Simulation summary

- CH3CO* → CH3C* + O* on Mo(110): harmonic transition-state theory on optB88-vdW//rev-vdW-DF2 (remark: the same calculation in rev-vdW-DF2 missed its lab check on barriers) log10 of the forward rate constant in s⁻¹ (200 °C) 11.1, log10 of the forward rate constant in s⁻¹ (300 °C) 11.4, log10 of the forward rate constant in s⁻¹ (400 °C) 11.7, log10 of the backward rate constant in s⁻¹ (300 °C, per site at unit coverages) -4.0
- YRh2Si2 (I4/mmm): r2SCAN (remark: not checked against measurements) product ρλ of resistivity and mean free path (constant mean free path, along a) 19.4 ×10⁻¹⁶ Ω m², product ρλ of resistivity and mean free path (constant mean free path, along c) 11.3 ×10⁻¹⁶ Ω m², product ρλ of resistivity and mean free path (constant mean free path, averaged over directions) 15.6 ×10⁻¹⁶ Ω m²
- the reaction SiBrI* → SiBr* + I* on Si-terminated tetragonal WSi2(112): rev-vdW-DF2 (remark: the saddle is mainly another motion than the bond's breaking) Si-I distance in the transition state (breaking bond) 2.62 Å, magnitude of the transition state's imaginary frequency (rigid slab) 18 cm-1, net Bader charge on the adsorbate in the transition state -0.26 e, zero-point correction to the forward barrier -0.01 eV
- decomposition of chemisorbed or physisorbed HCO to surface-bound CO and H on Al/Ni-terminated NiAl(110): rev-vdW-DF2 (remark: this method missed its lab check) activation barrier from the adsorbed reactant 0.85 eV
- fluorinated monoclinic HfO2(-111), with 18.3 F per nm², band of the antisymmetric Hf-F stretch of F bonded to three Hf (mixed with the Hf-F stretch of F bonded to two Hf; 3 modes per cell), 1.3 nm² cell: r2SCAN+rVV10 mean length of the stretching bonds 2.175 Å, Cartesian force constant between the bond's two atoms (along the bond) 6.4 eV/Å², share of the named motion in the band 50 %
- Cl on O's site in a stack of amorphous HfO2 between TaN(001) electrodes with 4.8 more O per nm², 2.0 Å from the electrode's outer plane at interface 1, at a site bonded to 2 Hf + 1 Ta, 8.0×10¹³ per cm²: PBEsol (remark: one site in one model) number of Bader electrons that the electrode gains from the defect 0.40, Bader charge of the Cl atom -0.69 e
- clean RuAl(110) surface, surface Ru atom (bonded to H, 6 Al and 4 Ru, and to Si of the adsorbate; 0.1 Å above the adsorbate-free surface's top heavy atom; one of 2 alike) beside reacted SiH2Cl2 (split into ClSi (on Ru), 2 × H (on Ru) and Cl (on Al and Ru)), coverage 1.00 per nm²: r2SCAN ΔSCF on r2SCAN+rVV10 geometries (remark: its lab check passed, but had no case like this; its calibration, in a metal, may not carry over; other products may be lower) core-level Ru 3d5/2 binding energy (from the Fermi level, calibrated to one measured line) 279.02 eV
- gaseous Se(OH)2, name: dihydroxoselenium: binary-encounter-Bethe (BEB) theory on Hartree-Fock orbitals with an ωB97M-V threshold (remark: not checked against measurements) total electron-impact ionization cross section at 70 eV 7.14 Å², total electron-impact ionization cross section at 100 eV 7.08 Å², total electron-impact ionization cross section at 200 eV 5.80 Å², total electron-impact ionization cross section at 500 eV 3.49 Å², total electron-impact ionization cross section at 1000 eV 2.14 Å²
- dimer-reconstructed Si(100)-(2×1) surface with each dimer atom capped by one Cl, etch step (*Ge)SiCl3 + HCl(g) → *GeH + SiCl4(g) (HCl breaking the last Si-Ge back bond; once the site has reacted with 2 Cl2; Ge in place of two of the site's Si neighbours), 1.18 nm² cell: HSE06-D3(BJ)//r2SCAN+rVV10 (remark: not checked against measurements; includes the strain of a crowded layer) adsorption energy before reaction (negative if bound) -0.23 eV
- CH3CH(CH3)NC(CH3)NC(CH2)CH2* → CH3CH(CH2)NC(CH3)NC(CH2)CH2* + H* on Cu(111): optB88-vdW//rev-vdW-DF2 (remark: not checked against measurements) reaction energy (each species adsorbed separately) 0.79 eV
- amorphous Si3N4 bearing 4.3 NH2 groups and 4.3 NH groups per square nanometer, O atom (in CO; bonded to C) of reacted CO (inserted into a surface Si-N bond), coverage 0.86 per nm²: HSE06 ΔSCF on r2SCAN+rVV10 geometries (remark: not checked against measurements; one small patch, and a learned potential made the glass; the surface is metastable, as it has a lower form; other products may be lower) core-level O 1s binding-energy shift (relative to O bonded to C in gaseous CO) -7.80 eV
- amorphous Ga2O3, O atom (bonded to 3 Ga at 1.82 to 2.00 Å), defect-free, quenched sample 3: LAK on r2SCAN geometries (remark: such values missed their lab check; a learned potential made the glass) quadrupole coupling C_Q of ¹⁷O 5.64 MHz
- gold (Au) (#225), free-standing [110] nanowire (d = 1.33 nm), 23 atoms per repeat: r2SCAN mean change in bond length on relaxing from the ideal cut -0.6 %, largest distance between nuclei across the wire 12.0 Å
- free pair of neutral krypton and niobium atoms, lowest electronic state found, spin-unrestricted: scalar-relativistic PBE0 (remark: unlike r2SCAN's) net number of unpaired spins (0.6 Å apart) 1, net number of unpaired spins (0.7 Å apart) 1, net number of unpaired spins (1.6 Å apart) 3
- Ni3Si (Pm-3m), r2SCAN structure: PBEsol ballistic conductance per area (across the (001) plane) 0.257 ×10¹⁵ S/m², ballistic conductance per area (across the (110) plane) 0.289 ×10¹⁵ S/m², ballistic conductance per area (across the (111) plane) 0.293 ×10¹⁵ S/m²
- F-decorated Σ11 (113)[1-10] STGB of FCC Rh, substituting for Rh, 2.78 solute atoms per nm²: r2SCAN + Landauer transport (remark: this method missed its lab check on pure metals' clean boundaries) specific resistance added to the clean boundary's 0.135 fΩ m², specific resistance 0.329 fΩ m², mean electron reflection probability 43.7 %, Landauer conductance per area 1.329 ×10¹⁵ S/m²